First-principles data

* HfSSe (P3m1), sheet, 2 layers: RPBE theoretical energy gap 0.71 eV
* ScAlN2 (C2/m), (010) surface, 4.5 Å film: PET-OMAD-S (machine-learned potential) γ_surf 3.06 J m⁻²